Ag₃Cl₆Sc (R-3, rhombohedral) was studied in r²SCAN+D3(BJ)-ATM, where its formation energy equals -1.39 eV/atom.